Relaxed structures from a DFT study of a Ge vacancy near the interface of GeO2 on Ge(001)

They can include metastable forms and reference structures, such as a clean host or a free molecule. Learned potentials proposed many of the starting structures, and made any amorphous part.

A periodic cell (Ge123H6O63, charge +2), relaxed in r2SCAN:
192
Lattice="11.3532 0 0 0 11.3532 0 0.4811 -0.3806 28.5721" pbc="T T T"
H 4.388 9.379 0.024
Ge 4.294 3.534 0.239
O 5.68 1.159 0.392
O 2.854 2.649 0.627
O 8.046 2.863 0.577
O 8.784 8.233 0.834
Ge 7.217 7.458 1.026
H 0.242 5.435 1.087
Ge 10.524 4.349 1.246
O 7.705 5.706 1.195
Ge 9.854 9.62 1.184
Ge 2.178 7.35 1.257
Ge 1.864 1.365 1.384
Ge 3.913 9.15 1.439
Ge 7.047 1.691 1.458
O 4.529 4.2 2.089
Ge 8.542 11.295 2.531
Ge 0.176 2.593 2.608
Ge 0.263 8.405 2.551
Ge 8.801 5.321 2.668
Ge 3.079 11.092 2.708
Ge 3.173 5.45 2.764
Ge 5.772 8.36 2.781
Ge 5.66 2.941 3.047
Ge 10.024 1.26 4.033
Ge 10.095 7.028 3.967
Ge 1.542 4.087 4.053
Ge 1.526 9.829 4.126
Ge 7.209 9.885 4.068
Ge 4.343 1.241 4.21
Ge 4.492 6.894 4.242
Ge 7.306 4.208 4.277
Ge 0.138 5.58 5.446
Ge 8.675 8.44 5.446
Ge 2.976 8.384 5.527
Ge 0.1 11.24 5.525
Ge 2.92 2.698 5.569
Ge 8.698 2.67 5.567
Ge 5.851 11.246 5.586
Ge 5.89 5.575 5.711
Ge 10.12 4.149 6.939
Ge 1.562 6.949 6.941
Ge 1.51 1.296 6.98
Ge 7.272 1.284 7.013
Ge 4.406 4.092 6.995
Ge 7.31 7.066 6.994
Ge 4.407 9.806 6.965
Ge 10.065 9.808 6.959
Ge 0.149 2.734 8.408
Ge 5.838 2.695 8.415
Ge 2.986 5.544 8.394
Ge 8.701 5.584 8.358
Ge 0.15 8.38 8.366
Ge 5.848 8.428 8.412
Ge 2.975 11.236 8.359
Ge 8.677 11.218 8.43
Ge 4.393 1.283 9.811
Ge 10.104 1.305 9.836
Ge 1.581 4.128 9.847
Ge 7.27 4.168 9.778
Ge 4.428 6.974 9.811
Ge 10.09 6.972 9.823
Ge 1.586 9.8 9.781
Ge 7.243 9.829 9.871
Ge 0.196 -0.139 11.218
Ge 8.692 2.776 11.208
Ge 5.843 5.542 11.229
Ge 11.507 5.559 11.245
Ge 3.02 8.419 11.222
Ge 5.779 -0.119 11.26
Ge 3.017 2.705 11.265
Ge 8.671 8.386 11.261
Ge 7.202 1.392 12.558
Ge 1.597 6.994 12.615
Ge 10.137 9.809 12.646
Ge 1.628 1.236 12.678
Ge 4.429 4.146 12.697
Ge 10.109 4.147 12.702
Ge 7.229 6.961 12.675
Ge 4.387 9.817 12.739
Ge 8.636 -0.04 13.863
Ge 11.578 2.669 14.049
Ge 5.852 2.723 14.124
Ge 2.977 5.589 14.063
Ge 8.679 5.599 14.111
Ge 0.244 8.39 14.092
Ge 5.79 8.354 14.124
Ge 2.994 -0.135 14.248
Ge 7.33 9.848 15.292
Ge 10.077 1.239 15.353
Ge 1.642 4.095 15.47
Ge 7.266 4.175 15.535
Ge 10.185 6.967 15.512
Ge 4.525 1.25 15.628
Ge 4.275 7.009 15.607
Ge 1.566 9.761 15.723
Ge 9.187 8.941 16.56
Ge 8.967 2.9 16.739
Ge 10.907 10.77 16.73
Ge 11.368 5.276 16.838
Ge 3.35 3.011 16.918
Ge 5.646 5.454 16.874
Ge 6.041 11.119 16.876
O 10.111 4.116 17.289
Ge 2.968 8.386 17.301
O 4.522 4.221 17.51
H 6.931 0.629 17.771
H 0.612 5.679 18.166
O 6.358 6.458 18.166
O 8.442 8.796 18.175
O 8.493 2.196 18.301
O 10.855 0.159 18.363
O 2.582 2.426 18.413
Ge 4.738 9.714 18.394
O 2.143 7.419 18.623
O 3.988 11.094 19.239
O 10.723 7.472 19.376
O 6.808 3.965 19.57
Ge 6.386 7.218 19.746
Ge 9.236 8.381 19.672
O 5.545 8.755 19.669
O 1.152 9.725 19.71
Ge 8.324 3.085 19.782
Ge 1 7.988 19.839
Ge 11.117 10.776 19.918
Ge 2.681 2.961 20.07
O 9.718 4.056 20.166
O 3.882 4.21 20.272
O 7.994 7.446 20.447
O 1.185 3.742 20.485
O 9.749 9.837 20.515
Ge 5.544 4.428 20.714
Ge 4.073 0.225 20.897
O 11.564 0.685 21.019
O 5.669 6.153 20.954
O 8.142 1.957 21.107
O 3.045 1.622 21.155
O 5.726 0.613 21.329
Ge 11.023 3.905 21.315
O 1.272 7.592 21.53
O 3.625 10.211 21.881
Ge 6.669 1.896 22.034
O 5.84 3.442 22.143
O 10.966 5.392 22.194
O 10.735 2.77 22.608
Ge 11.133 1.08 22.66
Ge 0.509 6.709 22.843
O 5.907 8.488 22.825
O 9.853 0.046 23.193
Ge 4.521 9.524 23.199
O 7.113 1.515 23.666
H 3.295 3.196 23.8
O 10.559 7.471 23.788
O 1.034 0.935 23.89
O 4.792 6.183 24.04
O 1.784 6.274 23.964
O 7.799 6.447 23.963
Ge 6.224 7.228 24.023
O 3.307 8.638 24.074
O 2.464 3.491 24.193
O 5.062 10.86 24.204
Ge 6.616 0.154 24.612
Ge 3.283 6.962 24.562
Ge 9.326 6.783 24.823
O 7.918 10.336 24.769
Ge 9.553 -0.318 24.881
Ge 1.581 2.205 24.961
O 10.682 9.788 25.336
O 9.946 5.285 25.563
O 6.058 8.1 25.559
H 9.59 0.879 25.813
O 11.521 2.902 25.766
O 2.668 1.408 26.088
O 6.428 0.878 26.205
O 8.88 7.86 26.155
O 3.247 6.884 26.316
O 1.836 9.902 26.448
Ge 11.152 4.442 26.496
Ge 7.278 8.249 26.774
Ge 11.553 9.342 26.759
O 11.797 7.613 26.957
Ge 2.636 -0.037 27.054
O 1.302 5.059 27.096
Ge 1.901 6.704 27.42
O 4.267 10.812 27.432
Ge 5.969 -0.177 27.503
O 7.061 9.793 27.619
O 6.939 7.042 28.012
Ge 8.268 3.941 28.092
O 10.26 4.049 28.069
O 10.693 9.941 28.167
O 1.691 0.225 28.513

A periodic cell (Ge123H6O63, charge +2), relaxed in r2SCAN:
192
Lattice="11.3532 0 0 0 11.3532 0 0.4811 -0.3806 28.5721" pbc="T T T"
O 1.325 0.827 0.006
O 7.691 2.706 0.126
Ge 8.767 4.087 0.105
O 5.005 4.688 0.076
O 5.817 0.65 0.556
O 3.163 2.659 0.815
O 8.838 8.189 0.794
Ge 7.313 7.3 0.949
Ge 4.049 9.232 0.956
Ge 2.121 7.473 1.129
H 0.113 5.29 1.161
O 7.999 5.564 1.2
Ge 9.878 9.579 1.182
Ge 7.133 1.526 1.359
Ge 2.108 1.388 1.482
Ge 4.231 3.921 1.462
Ge 10.589 4.132 1.626
Ge 0.284 8.422 2.526
Ge 8.651 11.253 2.538
Ge 2.925 5.618 2.627
Ge 5.736 8.34 2.616
Ge 3.263 10.952 2.68
Ge 0.398 2.483 2.859
Ge 5.802 2.749 2.94
Ge 8.893 5.301 2.906
Ge 10.177 7.073 4.03
Ge 7.222 9.809 3.98
Ge 10.098 1.182 4.103
Ge 4.467 6.859 4.101
Ge 1.594 9.821 4.088
Ge 4.453 1.167 4.193
Ge 1.642 4.146 4.163
Ge 7.276 4.099 4.285
Ge 0.161 5.57 5.531
Ge 3.026 8.344 5.49
Ge 8.687 8.435 5.46
Ge 8.738 2.634 5.596
Ge 3.049 2.683 5.575
Ge 5.842 5.532 5.64
Ge 0.16 11.162 5.567
Ge 5.906 11.151 5.591
Ge 1.575 1.279 6.947
Ge 7.298 7.006 6.933
Ge 7.308 1.225 7.005
Ge 4.458 4.074 7.029
Ge 10.139 4.119 6.964
Ge 1.619 6.947 6.954
Ge 4.435 9.749 6.953
Ge 10.091 9.771 6.982
Ge 0.199 2.703 8.413
Ge 5.889 2.659 8.435
Ge 3.02 5.523 8.425
Ge 8.697 5.559 8.363
Ge 0.183 8.351 8.4
Ge 5.871 8.372 8.412
Ge 3.012 11.205 8.359
Ge 8.713 11.188 8.464
Ge 4.418 1.255 9.806
Ge 10.143 1.283 9.837
Ge 7.298 4.142 9.792
Ge 10.107 6.943 9.817
Ge 4.457 6.953 9.828
Ge 1.614 9.787 9.786
Ge 1.605 4.107 9.853
Ge 7.261 9.788 9.86
Ge 8.73 2.758 11.232
Ge 5.8 -0.147 11.27
Ge 3.039 2.681 11.284
Ge 5.87 5.518 11.263
Ge 11.527 5.536 11.27
Ge 3.041 8.401 11.251
Ge 8.696 8.359 11.28
Ge 0.221 11.194 11.252
Ge 7.231 1.361 12.547
Ge 1.611 6.981 12.63
Ge 1.647 1.223 12.693
Ge 4.449 4.122 12.703
Ge 10.131 4.133 12.72
Ge 7.255 6.947 12.69
Ge 4.403 9.806 12.745
Ge 10.159 9.776 12.659
Ge 8.647 -0.068 13.889
Ge 0.242 2.661 14.093
Ge 5.886 2.699 14.133
Ge 2.996 5.569 14.095
Ge 5.808 8.342 14.144
Ge 0.259 8.368 14.138
Ge 8.706 5.586 14.152
Ge 3.011 -0.138 14.27
Ge 7.325 9.839 15.318
Ge 10.076 1.228 15.361
Ge 1.647 4.098 15.5
Ge 7.276 4.164 15.541
Ge 4.557 1.239 15.624
Ge 4.29 7.017 15.608
Ge 10.19 6.957 15.563
Ge 1.573 9.779 15.73
Ge 9.179 8.941 16.603
Ge 8.949 2.868 16.784
Ge 10.898 10.78 16.767
Ge 3.377 3.002 16.922
Ge 11.37 5.255 16.91
Ge 5.664 5.458 16.898
Ge 6.045 11.114 16.918
O 10.136 4.053 17.291
Ge 2.985 8.413 17.289
O 4.515 4.244 17.507
H 6.954 0.63 17.785
O 6.397 6.445 18.179
O 8.409 8.83 18.203
O 8.415 2.174 18.322
H 0.588 5.62 18.258
O 10.776 0.205 18.37
O 2.67 2.345 18.398
Ge 4.731 9.722 18.441
O 2.102 7.447 18.549
O 10.708 7.537 19.3
O 3.953 11.056 19.304
O 6.694 3.911 19.571
O 1.112 9.795 19.586
Ge 9.222 8.405 19.696
O 5.538 8.732 19.678
Ge 8.216 3.051 19.818
Ge 6.389 7.204 19.768
Ge 0.984 8.059 19.771
Ge 11.083 10.824 19.928
Ge 2.635 2.94 20.044
O 9.606 4.038 20.125
O 1.065 3.645 20.245
O 3.788 4.234 20.268
O 7.994 7.444 20.462
O 9.738 9.858 20.537
Ge 5.454 4.418 20.728
Ge 3.997 0.214 20.963
O 11.53 0.725 21.022
O 5.641 6.141 20.952
O 2.981 1.627 21.152
O 8.043 1.959 21.169
Ge 10.987 3.948 21.193
O 5.65 0.608 21.381
O 1.302 7.727 21.451
O 11.001 5.553 21.8
O 3.495 10.243 21.971
Ge 6.567 1.902 22.103
O 5.739 3.452 22.164
O 10.783 2.887 22.557
Ge 11.162 1.185 22.671
Ge 0.412 6.822 22.679
O 5.737 8.496 22.806
O 9.849 0.215 23.232
Ge 4.384 9.523 23.286
O 10.362 7.675 23.354
O 7.661 6.447 23.662
O 1.144 1.038 23.794
O 6.942 1.565 23.756
O 1.603 6.319 23.848
O 4.609 6.132 23.892
Ge 6.067 7.149 23.9
H 3.454 3.398 24.109
O 2.517 3.604 24.214
O 3.204 8.611 24.18
O 4.98 10.835 24.289
Ge 9.224 6.853 24.427
Ge 3.122 6.891 24.518
O 7.875 10.359 24.642
Ge 6.539 0.143 24.67
O 10.185 5.41 24.759
Ge 9.476 -0.25 24.882
Ge 1.611 2.297 24.928
O 10.601 9.856 25.342
O 5.972 7.855 25.517
O 11.449 2.929 25.572
H 9.43 0.906 25.863
O 8.828 7.755 25.884
O 2.678 1.515 26.082
Ge 10.84 4.494 26.086
O 3.026 6.602 26.24
O 6.44 0.771 26.306
O 1.774 10.097 26.443
Ge 7.269 8.037 26.651
Ge 11.538 9.437 26.735
O 11.751 7.711 26.803
O 9.359 4.216 27.028
Ge 2.656 0.09 27.084
O 0.753 5.086 27.142
Ge 1.662 6.6 27.361
O 4.243 10.781 27.424
Ge 5.977 -0.368 27.539
O 7.048 9.582 27.462
H 5.691 3.696 27.929
O 7.127 6.819 27.904
O 10.748 9.981 28.213

A periodic cell (Ge123H6O63, charge +1, net moment 1 μB), relaxed in r2SCAN:
192
Lattice="11.3532 0 0 0 11.3532 0 0.4811 -0.3806 28.5721" pbc="T T T"
H 4.335 9.397 0.028
O 7.678 2.693 0.299
O 5.649 0.678 0.622
O 3.101 2.713 0.782
O 8.746 8.238 0.831
Ge 7.155 7.495 1.048
Ge 10.431 4.373 1.119
H 0.126 5.505 1.101
Ge 2.053 7.483 1.233
Ge 9.821 9.604 1.218
Ge 1.952 1.519 1.403
Ge 7.022 1.516 1.419
Ge 4.315 3.857 1.402
O 7.503 5.787 1.379
Ge 3.843 9.219 1.444
Ge 8.576 11.284 2.537
Ge 0.164 2.695 2.562
Ge 8.71 5.274 2.614
Ge 3.004 5.603 2.559
Ge 0.185 8.42 2.579
Ge 3.019 11.132 2.723
Ge 5.712 8.421 2.767
Ge 5.732 2.716 3.029
Ge 10.046 6.956 3.947
Ge 10.064 1.28 3.996
Ge 1.541 4.177 4.003
Ge 4.431 6.859 4.133
Ge 1.498 9.822 4.126
Ge 7.193 9.895 4.06
Ge 4.358 1.174 4.249
Ge 7.281 4.101 4.24
Ge 8.646 8.405 5.419
Ge 2.914 2.719 5.509
Ge 0.112 5.568 5.458
Ge 2.974 8.352 5.498
Ge 11.442 11.242 5.521
Ge 8.709 2.648 5.564
Ge 5.847 5.533 5.613
Ge 5.835 11.189 5.638
Ge 1.513 1.308 6.941
Ge 10.109 4.127 6.936
Ge 1.546 6.944 6.924
Ge 7.263 7.018 6.933
Ge 10.037 9.794 6.924
Ge 7.268 1.267 7.003
Ge 4.389 4.087 6.959
Ge 4.385 9.75 6.971
Ge 8.67 5.566 8.336
Ge 2.962 11.227 8.34
Ge 0.146 2.719 8.405
Ge 5.824 2.691 8.398
Ge 2.972 5.532 8.382
Ge 5.831 8.374 8.407
Ge 11.484 8.376 8.353
Ge 8.662 11.193 8.428
Ge 4.38 1.27 9.79
Ge 10.096 1.284 9.819
Ge 1.572 4.112 9.836
Ge 7.253 4.156 9.766
Ge 4.412 6.947 9.809
Ge 10.068 6.959 9.796
Ge 1.568 9.796 9.762
Ge 7.226 9.796 9.851
Ge 5.766 -0.137 11.247
Ge 8.68 2.758 11.199
Ge 5.83 5.522 11.239
Ge 11.492 5.548 11.235
Ge 3.002 8.406 11.215
Ge 11.536 11.2 11.223
Ge 3.007 2.689 11.268
Ge 8.66 8.367 11.263
Ge 7.195 1.367 12.543
Ge 1.582 6.981 12.607
Ge 10.13 9.788 12.644
Ge 1.614 1.22 12.677
Ge 4.421 4.126 12.697
Ge 10.097 4.132 12.688
Ge 7.217 6.945 12.675
Ge 4.371 9.805 12.725
Ge 8.626 -0.058 13.871
Ge 5.853 2.703 14.124
Ge 11.562 2.659 14.059
Ge 2.966 5.575 14.071
Ge 8.671 5.578 14.118
Ge 5.774 8.343 14.125
Ge 0.237 8.372 14.104
Ge 2.982 -0.149 14.251
Ge 7.315 9.831 15.294
Ge 10.058 1.229 15.361
Ge 1.628 4.084 15.475
Ge 7.261 4.155 15.54
Ge 10.172 6.95 15.515
Ge 4.522 1.236 15.616
Ge 4.259 7.008 15.609
Ge 1.559 9.75 15.73
Ge 9.172 8.924 16.568
Ge 10.89 10.758 16.737
Ge 8.95 2.88 16.782
Ge 3.349 2.996 16.918
Ge 11.358 5.264 16.856
Ge 5.641 5.449 16.874
Ge 6.036 11.113 16.879
O 10.111 4.092 17.299
Ge 2.965 8.39 17.326
O 4.51 4.219 17.499
H 6.934 0.628 17.76
H 0.6 5.678 18.182
O 6.36 6.449 18.161
O 8.44 8.78 18.185
O 8.471 2.192 18.348
O 10.81 0.151 18.362
O 2.617 2.379 18.409
Ge 4.744 9.718 18.413
O 2.139 7.433 18.648
O 4.017 11.095 19.267
O 10.733 7.484 19.377
O 6.789 3.963 19.599
Ge 6.388 7.205 19.748
Ge 9.237 8.369 19.686
O 5.572 8.753 19.662
O 1.132 9.752 19.694
Ge 8.304 3.088 19.834
Ge 1 8.015 19.867
Ge 11.089 10.79 19.929
Ge 2.676 2.929 20.068
O 9.702 4.065 20.169
O 3.869 4.187 20.263
O 1.152 3.695 20.384
O 7.999 7.414 20.444
O 9.731 9.833 20.525
Ge 5.519 4.427 20.739
Ge 4.092 0.224 20.931
O 5.636 6.157 20.943
O 11.512 0.718 21.005
O 3.02 1.592 21.153
O 8.132 2 21.191
O 5.735 0.673 21.336
Ge 11.038 3.92 21.289
O 1.274 7.67 21.559
O 3.682 10.195 21.899
Ge 6.652 1.933 22.113
O 11.032 5.449 22.08
O 5.818 3.481 22.187
O 10.773 2.814 22.604
Ge 11.167 1.119 22.674
O 5.933 8.468 22.828
Ge 0.528 6.73 22.856
O 9.883 0.109 23.235
Ge 4.569 9.519 23.238
O 1.134 0.963 23.809
O 7.046 1.587 23.762
O 10.553 7.45 23.778
O 1.817 6.278 23.942
O 7.819 6.397 23.936
H 3.511 3.287 23.991
O 4.793 6.165 24.019
Ge 6.248 7.184 24.011
O 2.571 3.487 24.079
O 3.337 8.641 24.089
O 5.091 10.878 24.218
Ge 3.304 6.964 24.578
Ge 6.613 0.195 24.709
Ge 9.35 6.706 24.827
O 7.929 10.393 24.753
Ge 9.555 -0.262 24.922
Ge 1.689 2.228 24.899
O 10.639 9.816 25.389
O 10.02 5.217 25.488
O 6.075 8.046 25.539
O 11.61 2.884 25.67
H 9.584 0.936 25.851
O 2.802 1.41 25.977
O 8.888 7.784 26.143
O 6.452 0.861 26.331
O 3.244 6.919 26.326
Ge 11.159 4.355 26.514
O 1.809 10.005 26.466
Ge 7.29 8.168 26.766
Ge 11.56 9.389 26.791
O 11.797 7.657 26.909
Ge 2.703 0.03 27.03
O 1.307 5.08 27.032
O 4.289 10.714 27.317
Ge 1.867 6.71 27.397
O 7.122 9.73 27.541
Ge 5.975 -0.28 27.568
Ge 7.419 3.704 27.892
O 10.342 3.85 28.001
O 6.914 7.004 28.02
O 10.764 9.965 28.247
O 1.815 0.449 28.479
O 5.738 3.877 28.562

A periodic cell (Ge123H6O63, charge +1, net moment 1 μB), relaxed in r2SCAN:
192
Lattice="11.3532 0 0 0 11.3532 0 0.4811 -0.3806 28.5721" pbc="T T T"
O 7.829 2.188 0.038
H 4.31 9.325 0.01
O 5.636 0.492 0.67
O 2.993 2.8 0.725
O 8.677 8.383 0.733
Ge 4.558 3.576 1.002
Ge 10.294 4.49 1.098
H 0.022 5.591 1.066
Ge 7.34 7.323 1.244
Ge 1.983 7.549 1.244
Ge 9.839 9.631 1.22
Ge 1.911 1.547 1.346
Ge 7.095 1.316 1.364
O 4.152 5.253 1.382
Ge 3.825 9.218 1.437
Ge 0.094 2.755 2.483
Ge 8.581 5.565 2.503
Ge 2.962 5.78 2.606
Ge 0.162 8.47 2.593
Ge 8.611 11.23 2.593
Ge 5.714 8.399 2.746
Ge 3.013 11.176 2.688
Ge 5.815 2.685 2.857
Ge 1.553 4.168 3.924
Ge 10.049 1.343 3.973
Ge 10.059 6.979 3.955
Ge 7.229 4.225 4.081
Ge 1.485 9.894 4.116
Ge 7.18 9.864 4.069
Ge 4.398 1.216 4.167
Ge 4.395 6.976 4.204
Ge 2.938 2.737 5.448
Ge 0.152 5.579 5.416
Ge 8.647 8.409 5.432
Ge 11.426 -0.044 5.507
Ge 8.664 2.761 5.462
Ge 2.944 8.453 5.534
Ge 5.816 5.568 5.581
Ge 5.836 11.232 5.602
Ge 7.265 1.341 6.939
Ge 1.527 1.351 6.91
Ge 4.374 4.117 6.931
Ge 10.1 4.168 6.887
Ge 1.534 6.987 6.912
Ge 7.253 7.024 6.922
Ge 10.032 9.836 6.908
Ge 4.387 9.826 6.975
Ge 2.957 -0.073 8.345
Ge 8.671 5.589 8.324
Ge 11.469 8.411 8.342
Ge 8.65 -0.1 8.385
Ge 5.813 2.724 8.371
Ge 11.493 2.756 8.365
Ge 2.964 5.566 8.36
Ge 5.825 8.405 8.385
Ge 7.249 4.178 9.748
Ge 1.564 9.825 9.749
Ge 4.377 1.315 9.787
Ge 10.096 1.317 9.791
Ge 1.558 4.147 9.813
Ge 4.407 6.977 9.791
Ge 10.058 6.991 9.787
Ge 7.222 9.839 9.818
Ge 5.761 -0.111 11.233
Ge 11.527 -0.126 11.207
Ge 8.677 2.78 11.184
Ge 5.822 5.546 11.223
Ge 11.484 5.577 11.226
Ge 2.996 8.429 11.205
Ge 8.649 8.405 11.246
Ge 2.993 2.728 11.259
Ge 7.195 1.385 12.533
Ge 1.58 7 12.602
Ge 10.125 9.813 12.635
Ge 1.605 1.245 12.666
Ge 4.413 4.153 12.692
Ge 10.091 4.154 12.678
Ge 7.209 6.971 12.659
Ge 4.367 9.827 12.714
Ge 8.621 -0.039 13.871
Ge 5.846 2.716 14.113
Ge 11.553 2.678 14.057
Ge 2.958 5.593 14.078
Ge 8.659 5.597 14.109
Ge 5.766 8.36 14.12
Ge 11.584 8.391 14.097
Ge 2.974 -0.13 14.242
Ge 7.309 9.846 15.29
Ge 10.053 1.246 15.366
Ge 1.621 4.093 15.484
Ge 7.254 4.163 15.535
Ge 10.164 6.964 15.506
Ge 4.516 1.248 15.611
Ge 4.255 7.025 15.614
Ge 1.555 9.765 15.727
Ge 9.166 8.936 16.567
Ge 10.887 10.771 16.74
Ge 8.939 2.887 16.797
Ge 3.345 2.999 16.932
Ge 11.343 5.276 16.856
Ge 5.634 5.452 16.872
Ge 6.024 11.118 16.879
O 10.091 4.11 17.307
Ge 2.96 8.403 17.334
O 4.5 4.23 17.508
H 6.922 0.636 17.758
H 0.585 5.693 18.18
O 6.383 6.418 18.166
O 8.435 8.781 18.184
O 10.822 0.153 18.37
O 8.466 2.179 18.358
O 2.641 2.355 18.426
Ge 4.753 9.709 18.427
O 2.137 7.44 18.653
O 4.054 11.076 19.313
O 10.734 7.493 19.372
O 6.807 3.937 19.64
Ge 6.397 7.178 19.749
Ge 9.234 8.37 19.684
O 5.578 8.725 19.663
O 1.137 9.755 19.719
Ge 8.313 3.047 19.864
Ge 0.999 8.016 19.878
Ge 11.09 10.789 19.938
Ge 2.699 2.884 20.094
O 9.731 3.998 20.177
O 3.895 4.136 20.296
O 1.181 3.655 20.417
O 8.006 7.403 20.443
O 9.724 9.836 20.522
Ge 5.538 4.405 20.776
Ge 4.116 0.183 20.984
O 11.501 0.718 21.02
O 5.641 6.139 20.951
O 3.03 1.544 21.181
O 8.137 1.973 21.236
Ge 11.059 3.882 21.308
O 5.747 0.644 21.42
O 1.264 7.664 21.571
O 3.723 10.139 21.941
O 11.035 5.435 22.048
Ge 6.664 1.917 22.175
O 5.845 3.472 22.235
O 10.795 2.799 22.644
Ge 11.171 1.097 22.697
Ge 0.514 6.709 22.855
O 5.967 8.427 22.987
O 9.889 0.079 23.249
Ge 4.575 9.466 23.306
O 1.138 0.927 23.832
O 7.025 1.559 23.837
O 10.525 7.419 23.764
O 1.793 6.246 23.948
O 7.815 6.319 23.95
O 4.762 6.105 24.034
H 3.496 3.313 24.073
O 2.545 3.469 24.12
Ge 6.242 7.089 24.119
O 3.331 8.593 24.139
O 5.086 10.828 24.294
Ge 3.28 6.908 24.605
Ge 6.628 0.121 24.737
O 7.936 10.321 24.73
Ge 9.353 6.636 24.82
Ge 9.559 -0.332 24.926
Ge 1.693 2.185 24.932
O 10.075 5.134 25.389
O 10.617 9.73 25.398
O 6.095 7.768 25.735
O 11.621 2.802 25.751
H 9.582 0.854 25.872
O 2.841 1.356 25.965
O 8.913 7.643 26.195
O 6.53 0.701 26.416
O 3.219 6.852 26.351
O 1.803 9.965 26.412
Ge 11.142 4.312 26.512
Ge 11.566 9.349 26.796
O 11.786 7.617 26.925
Ge 7.343 7.907 26.939
Ge 2.721 -0.038 26.998
O 1.278 5.032 27.074
Ge 7.505 2.812 27.284
O 4.301 10.62 27.263
Ge 1.845 6.663 27.427
O 7.113 9.521 27.602
Ge 5.985 10.866 27.616
O 10.229 3.91 27.974
O 5.922 3.21 28.078
O 7.092 6.71 28.207
O 10.824 9.978 28.256
O 1.839 0.373 28.449
